Within ωB97M-V//r2SCAN+rVV10, the reaction Ru(tmm)(CO)3 → Ru(tmm)(CO)2* + CO (Ru(tmm)(CO)3 = tricarbonyl(trimethylenemethane)ruthenium) at a full inhibitor layer of (dimethylamino)trimethylsilane (bound by SiMe3(NMe2) + H* → SiC3H9* + C2H7N; 2.8 per nm²), less one molecule per cell, on a-SiO₂ (4.1 OH/nm²) (1.45 nm² cell) (remark: not checked against measurements; one patch of a glass that a learned potential made; the slab has a lower form) is found to have a transition-state energy relative to the separated reactants of 1.06 eV, an activation barrier from the adsorbed state of 1.77 eV, a ΔE_TS, inhibited minus uninhibited surface, each at its best site of 0.22 eV, a reaction energy to the adsorbed products, relative to the separated reactants of 0.50 eV and a reaction energy from the separated reactants to the separated products of 0.74 eV. Within r2SCAN-D4/SMD//B3LYP-D4 with no outer waters, the aqueous conversion of [SbF4(H2O)]⁻ (distorted square pyramidal, singlet) to [SbF4]⁻ (seesaw, singlet) (balanced by liquid water) (remark: not checked against measurements) is found to have a ΔG°(25 °C) of -13.9 kJ mol⁻¹. A Ga atom (bonded to 4 O; 2.84 Å from the defect) at interstitial H (charge +1; as a hydroxyl; nearest metals Ga at 2.5 Å, In at 2.6 Å, In at 2.8 Å, Zn at 2.8 Å and Ga at 2.8 Å) in amorphous form of InGaZnO₄ was studied in LAK on r2SCAN geometries (remark: such values missed their lab check; a learned potential made the glass; the sign means little, as η is near 1), where its ⁷¹Ga quadrupolar coupling constant C_Q equals 19.0 MHz. A molybdenum-for-gallium substitution in GaAs (charge +1, 2 unpaired electrons, no free-carrier scattering, 1e20 defects/cm³) was studied in r2SCAN + T-matrix and Boltzmann transport (remark: this method missed its lab check on dopants that give free carriers; the defect's scattering is probably a little low; leaves out scattering by the defect's spin or reorientation), where its lattice thermal conductivity at 300 K with defect scattering from force-constant changes only equals 33.3 W/(m·K). The reaction O-H* + HfCl4 → O-HfCl3* + HCl at a full inhibitor layer of pyrrole (bound by pyrrole + OH* → C4H4N* + H2O; 3.3 per nm²), less one molecule per cell, on a-HfO₂ (6.7 OH/nm²) (1.19 nm² cell) was studied in HSE06-D3(BJ)//r2SCAN+rVV10 (remark: not checked against measurements; one patch of a glass that a learned potential made), where its transition-state energy relative to the separated reactants equals -1.00 eV, its activation barrier from the adsorbed state equals 1.48 eV, its ΔE_TS, inhibited minus uninhibited surface, each at its best site equals 0.76 eV, its reaction energy to the adsorbed products, relative to the separated reactants equals -1.20 eV and its reaction energy from the separated reactants to the separated products equals -0.97 eV. atomic C adsorbed on Ru(0001) precovered with 3.9 CN per nm² (1.02 nm² cell) was studied in rev-vdW-DF2, where its shortest C-Ru distance (adsorbate C, surface Ru) equals 1.88 Å. Within r2SCAN on HSE06 geometries, interstitial C next to interstitial H in diamond cubic Si (Fd-3m) (charge 0, spin 1/2, about C1 symmetry, nucleus: H with 1 C at 1.10 Å, part of the defect, 2.33 Å from the atom with the most spin) is found to have an isotropic component of the ¹H hyperfine tensor of -0.91 MHz, an electron–nuclear dipolar coupling A_dip of ¹H (A∥ = A_iso + 2A_dip) of 1.34 MHz and an atomic spin population (Voronoi partitioning) of 0.002 electrons. formation of cyclo[CCCH(O)CHCHCH]* and H* from cyclo[CCHCH(O)CHCHCH]* on the Mo(110) facet was studied in harmonic transition-state theory on optB88-vdW//rev-vdW-DF2 (remark: the same calculation in rev-vdW-DF2 missed its lab check on barriers), where its log10 of the forward rate constant in s⁻¹ at 200 °C equals 2.1, its log10 of the forward rate constant in s⁻¹ at 300 °C equals 4.1, its log10 of the forward rate constant in s⁻¹ at 400 °C equals 5.5 and its log10 k_b (s⁻¹ per site, unit coverages) at 300 °C equals 2.8. I41/amd TiO₂ (anatase) as a freestanding (110) slab 6 cation layers thick (bare) was studied in PBEsol on r2SCAN+rVV10 geometries (remark: not checked against measurements), where its specific surface energy (mean of both faces) equals 1.1 J/m² and its vacuum-level difference ΔE_vac between the two sides (absolute value) equals 0.00 eV. A copper-for-nickel substitution in CaF2-type NiSi₂ was studied in DFT (r2SCAN) (remark: not checked against measurements), where its triply degenerate eigenvalue of the elastic dipole tensor (> 0 for dilatation of the crystal) equals 5.3 eV. A free-standing 0.57 nm diameter [111] nanowire of Nb (Im-3m) (4 atoms per repeat, 300 K, current along the wire) was studied in PBEsol on rescaled r2SCAN geometries (remark: not checked against measurements), where its Sharvin conductance at a Fermi-level offset of -0.2 eV equals 4.32 G₀, its Sharvin conductance at a Fermi-level offset of -0.1 eV equals 4.77 G₀, its Sharvin conductance at a Fermi-level offset of +0.1 eV equals 5.41 G₀ and its Sharvin conductance at a Fermi-level offset of +0.2 eV equals 5.77 G₀. MoPt2-type Pt₂W (r2SCAN structure, axes a < b < c) was studied in LAK, where its ballistic conductance per unit area across the (111) plane equals 1.02 ×10¹⁵ S/m². Within PBE0-D3(BJ)/SMD//B3LYP-D4, the aqueous cleavage of the Si-Si bond of SiH(OH)-SiH2 in the ring SiH(OH)(SiH2)4 (a cluster model of amorphous silicon) by water (3 further explicit waters, in pure water, direct path with no adduct) (remark: this method missed its lab check) is found to have a free energy of the pre-reaction complex with respect to the isolated reactants at 25 °C of 8.4 kJ mol⁻¹, a first-step activation free energy measured from the separated reactants (Si–O formation with Si–Si scission and H transfer, 25 °C) of 84.7 kJ mol⁻¹, an intermediate free energy referenced to the free reactants (bond broken, entering group bonded to the centre, 25 °C) of 61.0 kJ mol⁻¹, a ΔG‡ of TS2 (2 H transfers) measured from the separated reactants at 25 °C of 62.0 kJ mol⁻¹ and a relative Gibbs energy of the post-reaction complex (25 °C, separated reactants as zero) of -71.9 kJ mol⁻¹. A carbon vacancy neighboring a titanium-for-silicon substitution in 4H-SiC (P6₃mc) (on the hexagonal site of C and the quasi-cubic site of Si, net spin 1 μB at charge +1 and 0 μB at charge 0) was studied in hybrid DFT (HSE06) (remark: the spin is unsure; from an extrapolated curve; such barriers missed their lab check, and real ones can be far lower), where its classical thermal barrier for electron capture from the 1D configuration-coordinate model, starting charge state +1 equals 1.17 eV.